First-principles data

compound & symmetry & functional & result \\
\hline
cubic Laves phase Co₂Zr & - & DFT-LDA & density of states within about 0.2 eV of the Fermi level 1.173 states/eV per atom \\
GaNaO₂ & R3m & SCAN & calculated smallest direct gap 3.932 eV \\
CdPb₂Sn₂Te₅ & P3m1 & DFT-LDA & hole mass (harmonic mean over directions) 0.529 m_e \\
LaGe2TaO8 & I-4 & DFT (PBEsol) & elastic Debye temperature 443.1 K \\